DFT results

Q: What does r2SCAN give for cubic Ni$_6$Er$_3$Si$_2$ (No. 229)?
A: The plasma frequency is 1.41 eV, the √⟨v_F²⟩ is 2.26 ×10⁵ m/s and the ρλ is 60.5 ×10⁻¹⁶ Ω m².

Q: What does r2SCAN give for hexagonal In$_3$PdNi$_2$Mg$_3$ (No. 189)?
A: The reflectance trough wavelength is 580 nm and the R$_{min}$ at the reflectivity dip is 52 %.

Task: estimate the r2SCAN result for SrZnHf2N4 (Cmcm).
Answer: average partial charge on strontium by Bader partitioning 1.49 e, average partial charge on zinc by Bader partitioning 0.95 e, average partial charge on hafnium by Bader partitioning 2.39 e and average partial charge on nitrogen by Bader partitioning -1.81 e

Task: estimate the r2SCAN result for triclinic In$_3$Mg$_2$Sc (No. 2).
Answer: distance between nearest indium atoms 3.03 Å, Mg–In nearest-neighbor distance 3.07 Å and Sc–In nearest-neighbor distance 3.07 Å

Task: estimate the r2SCAN+rVV10 result for trigonal IrMn$_2$Te$_6$ (No. 162).
Answer: bulk elastic modulus 41 GPa

Task: estimate the r2SCAN result for Cs$_3$HSe$_2$O$_8$ phase III.
Answer: conduction-band effective mass 0.58 mₑ

Task: estimate the r2SCAN result for rhombohedral PuY$_6$O$_{12}$ (No. 148).
Answer: E$_{hull}$ 0.0 meV atom⁻¹, cohesive energy E$_c$ 6.95 eV atom⁻¹, mass density 6.06 g/cm^3 and heat of formation with spin-orbit effects included -3.714 eV atom⁻¹

Task: estimate the r2SCAN+U result for triclinic Mo$_2$La$_3$O$_{10}$ (No. 1).
Answer: Weiss constant θ 0.005 K

Task: estimate the r2SCAN+rVV10 result for SrCl2·6H2O (P321).
Answer: conduction-band density-of-states effective mass 0.47 mₑ, conduction band effective density of states N$_c$ at 300 K 8e+18 cm⁻³, energy offset of the second conduction band from the first 2.19 eV, m$_h$ 3.1 mₑ, density-of-states mass m$_d$* for holes 5.2 mₑ and effective density of states at the valence band edge at 300 K 3e+20 cm⁻³

Task: estimate the r2SCAN result for monoclinic AuPt$_3$B (No. 12).
Answer: maximum ρλ over the transport axes 15.2 ×10⁻¹⁶ Ω m²

Q: What does r2SCAN give for trigonal In$_2$MgLa$_3$ (No. 164)?
A: The hyperbolic bandwidth is 0.00 eV and the absorptive part ε$_2$ of the interband dielectric function averaged from 800 to 2500 nm is 34.

Q: What does HSE06 give for rhombohedral SrRb$_4$Cl$_6$ (No. 167)?
A: The calculated minimum direct band gap is 6.40 eV and the calculated SOC-corrected band gap is 6.36 eV.